When a 2D sheet of SnPt3S8 in No. 10 (1 ML) is calculated with HSE06+BSE, the binding energy of the lowest direct exciton is 0.646 eV.
When tetragonal barium yttrium tantalate is calculated with HSE06+BSE, the binding energy of the lowest direct exciton is 0.626 eV and the refractive index at 589 nm with excitons is 2.197.
We ran HSE06+BSE on BaSr2V2O8 in No. 160 and found that its binding energy of the lowest direct exciton is 2.016 eV, its energy of the lowest bright exciton is 4.038 eV and its refractive index at 589 nm with excitons is 1.981.
When LaScO2S in No. 63 is calculated with HSE06+BSE (remark: doubtful), the binding energy of the lowest direct exciton is 0.409 eV, the energy of the lowest bright exciton is 3.224 eV and the refractive index at 589 nm with excitons is 2.536.
We ran HSE06+BSE on CaMgMo2O8 in P422 and found that its binding energy of the lowest direct exciton is 1.381 eV and its refractive index at 589 nm with excitons is 2.149.
We ran HSE06+BSE on cadmium metaniobate (CdNb2O6) in No. 12 and found that its binding energy of the lowest direct exciton is 0.501 eV and its refractive index at 589 nm with excitons is 2.239.
When the YCuS2(0 0 1) surface in No. 19 (d_slab = 6.2 Å) is calculated with HSE06+BSE, the binding energy of the lowest direct exciton is 1.086 eV and the energy of the lowest bright exciton is 1.762 eV.
We ran G0W0+BSE on BaSrW2O8 in I-4 and found that its binding energy of the lowest direct exciton is 1.974 eV, its energy of the lowest bright exciton is 5.685 eV and its refractive index at 589 nm with excitons is 1.862.